{"compound": "h-BN", "space_group": "P63/mmc", "system": "Be on B's site next to N on B's site, at the measured lattice, charge 0, spin 1/2, about Cs symmetry, nucleus: B with 3 N at 1.43 to 1.46 Å, 2.48 Å from the atom with the most spin", "method": "PBEsol on HSE06 geometries", "a_iso(¹¹B) [MHz]": -2.62, "¹¹B anisotropic hyperfine constant b (A∥ = a + 2b) [MHz]": -1.86, "¹¹B nuclear quadrupole coupling eQV_zz/h [MHz]": 3.05, "atomic spin population (Voronoi partitioning) [electrons]": 0.040}